DFT results

r2SCAN+rVV10 run on 2H-molybdenum(IV) sulfide (P6₃/mmc), at 600 K finished: lattice thermal conductivity (a) = 49 W/(m K), lattice thermal conductivity (b) = 49 W/(m K), lattice thermal conductivity (c) = 2.1 W/(m K)
r2SCAN+rVV10 run on strontium calcium arsenide (SrCa₈As₆) (R3̄) finished: highest phonon frequency = 264 cm-1, highest longitudinal phonon frequency at gamma = 264 cm-1, mean phonon frequency = 150 cm-1, Debye temperature of the mean phonon frequency = 288 K, widest phonon gap = 0 cm-1, zero point energy = 27.9 meV/atom
r2SCAN run on double perovskite Sr₂CaWO₆ (P2₁/c), at 300 K finished: lattice thermal conductivity within one 100 nm grain (a) = 2.0 W/(m K), lattice thermal conductivity within one 100 nm grain (b) = 1.9 W/(m K), lattice thermal conductivity within one 100 nm grain (c) = 2.1 W/(m K)
r2SCAN run on copper aluminum fluoride (CuAlF₆) (R3̄), at 300 K finished: frequency below which heat is carried (50%) = 94 cm-1, frequency below which heat is carried (90%) = 242 cm-1
r2SCAN with spin–orbit coupling run on barium tungsten oxide (Ba₂WO₅) (Pnma), electrons finished: highest power factor over relaxation time (300 K) = 16 ×10¹⁰ W/(m K² s), highest power factor over relaxation time (600 K) = 23 ×10¹⁰ W/(m K² s), highest power factor over relaxation time (900 K) = 26 ×10¹⁰ W/(m K² s)
HSE06 with spin–orbit coupling run on PtP₂S₆ (C2) finished: undoped Seebeck coefficient with scattering by density of states (900 K) = 129 μV/K
r2SCAN+rVV10 run on tantalum sulfide (TaS₅) (P2₁/m) finished: calculated band gap = 0.00 eV
r2SCAN and r2SCAN+rVV10 run on calcium zinc antimonide (Ca₂ZnSb₂) (Cmc2₁) finished: highest polar longitudinal frequency = 246 cm-1
PBEsol with spin–orbit coupling run on tungsten mononitride (WN) (Pm3̄m) finished: resistivity rise at 300 K = 0.40 % per K, resistivity at 77 K = 2.4 μΩ cm, resistivity of 8nm wire along best of three axes at 300 K = 33 μΩ cm, current weighted mean free path at 300 K = 6.2 nm, Drude lifetime at 300 K = 8.7 fs, electronic thermal conductivity by Wiedemann Franz at 300 K = 40 W/(m K)
r2SCAN+rVV10 run on cesium lutetium sulfide (CsLuS₂) (R3̄m) finished: highest mode slope = 6.1 cm-1/GPa, highest mode Gruneisen parameter = 1.05, least Gruneisen parameter of modes from 50 cm-1 = 1.05, bulk modulus = 50 GPa
r2SCAN run on calcium zinc titanium oxide (CaZn₂Ti₂O₇) (Imm2) (remark: signs depend on the cell's orientation) finished: piezoelectric strain coefficient (d15) = 19.0 pC/N, piezoelectric strain coefficient (d24) = 14.7 pC/N, piezoelectric strain coefficient (d31) = -5.6 pC/N, piezoelectric strain coefficient (d32) = -2.7 pC/N, piezoelectric strain coefficient (d33) = 14.6 pC/N
HSE06 with spin–orbit coupling run on BeGeAsP (I212121), electrons finished: highest power factor over relaxation time (300 K) = 7.6 ×10¹⁰ W/(m K² s), highest power factor over relaxation time (600 K) = 28 ×10¹⁰ W/(m K² s), highest power factor over relaxation time (900 K) = 62 ×10¹⁰ W/(m K² s)